{"compound": "LaNi2Al3", "space_group": "#191", "method": "LDA", "density of electronic states g(E) within roughly 0.4 eV on either side of the Fermi level [states/eV per atom]": 0.641}